When the (11-20) facet of Ag3InMg2 (#164) (film 7.0 angstroms in thickness) is calculated with HSE06, the calculated band gap is 0.00 eV. We ran HSEsol+SOC on the (100) surface of Mg8Bi (I4/mmm) (9.7 Å film) and found that its calculated band gap is 0.00 eV.